{"formula": "trigonal C2As2Te", "sg": "P-3m1, no. 164", "case": "2D slab, number of layers: 1", "xc": "LDA", "WF [eV]": 4.65}
{"formula": "alpha-bismuth", "case": "(11-20) face, d_slab = 11.4 Å", "xc": "PBE", "WF [eV]": 4.24, "experimental value": "Bi (R-3m): work function = 4.22 eV (relatively uncertain, photoemission)"}
{"formula": "orthorhombic Nb4SiTe4", "sg": "Pbam, no. 55", "case": "2D slab, 2-layer slab", "xc": "optB88-vdW", "WF [eV]": 4.98}
{"formula": "Hf", "case": "(11-20) film, about 10 Å thick", "xc": "PBE", "WF [eV]": 3.18}
{"formula": "BN (boron nitride)", "case": "O(N) defect in a sheet, substituted fraction x = 1/16", "xc": "TPSS", "remark": "doubtful", "WF [eV]": 1.14}
{"formula": "Pt2Si", "sg": "I4/mmm", "case": "(100) surface, 9.8 Å film", "xc": "PBEsol", "WF [eV]": 5.31, "experimental value": "Pt2Si (I4/mmm): work function = 5.6 eV (approximate mid-value of reported values)"}
{"formula": "Co3Cu", "sg": "I4/mmm", "case": "(100) surface, 5.2 Å film", "xc": "PBEsol", "WF [eV]": 4.84}
{"formula": "orthorhombic TiNiGe2", "sg": "Pmn2_1, no. 31", "case": "(100) face, d_slab = 3.9 Å", "xc": "PBEsol", "WF [eV]": 4.54}
{"formula": "monoclinic WMoSi4", "sg": "C2/m, no. 12", "case": "(100) face, d_slab = 15.6 Å", "xc": "PBE", "WF [eV]": 4.46}
{"formula": "rhombohedral TiHfCN", "sg": "R3m, no. 160", "case": "(11-20) face, d_slab = 4.7 Å", "xc": "vdW-DF-cx", "WF [eV]": 3.25}
{"formula": "rock-salt InN", "sg": "Fm-3m", "case": "(001) surface, 9.3 Å film", "xc": "PBE", "WF [eV]": 4.24}
{"formula": "WSi2 (tungsten disilicide)", "case": "thin film exposing the (101) face, t ≈ 9 Å, outermost Si atoms replaced with Ge", "xc": "PBEsol", "WF [eV]": 4.90}
{"formula": "Sb4S3Te3", "case": "Br(Te) defect (site 1 of 3) in a sheet, substituted fraction x = 1/6", "xc": "HSE06", "remark": "doubtful", "WF [eV]": 4.93}
{"formula": "TiSi (titanium monosilicide)", "case": "thin film exposing the (100) face, t ≈ 10 Å, outermost Si atoms replaced with C", "xc": "PBE", "WF [eV]": 2.73}
{"formula": "AgSn2", "sg": "I4/mmm", "case": "(110) surface, 6.8 Å film", "xc": "PBEsol", "WF [eV]": 4.37}
{"formula": "tetragonal Y3Ag2", "sg": "P4/mbm, no. 127", "case": "(100) face, d_slab = 12.5 Å", "xc": "RPBE", "WF [eV]": 3.30}